First-principles data

Compound; Space group; Method; Formation enthalpy [eV per atom]
Cs2GeF6; Fm-3m, no. 225; DFT (LDA); -3.17